Calculated properties

Task: estimate the DFT-PBEsol result for RbAlSn in P4/nmm, #129.
Answer: ρ_el-ph (T = 300 K, lowest-resistivity direction) 38.63 μΩ-cm, maximum-to-minimum directional resistivity ratio 73.18, resistivity due to phonon scattering at 77 K, calculated with Ziman's formula 11.35 μΩ-cm, temperature coefficient of the phonon-limited resistivity at 300 K 0.351 % per K, electron momentum relaxation time at 300 K (Drude model) 11.1 fs and unscreened plasma energy ħω_p calculated with the PBEsol functional 2.77 eV